Calculated properties

With GGA-PBE, we obtain for Mg2Pt2Sn (P3m1) a magnetic moment per atom of 0.00 Bohr magnetons per atom. With r2SCAN meta-GGA, we obtain for CeRu3Si2 (Cccm) a cell volume per atom of 16.1 Å³ per atom. With r2SCAN meta-GGA, we obtain for Cu2BeO3 (P-4m2, no. 115) a calculated minimum direct energy gap of 0.76 eV. With r2SCAN meta-GGA, we obtain for SrCa2H4Te (R3m) a cell volume per atom of 19.5 Å³ per atom.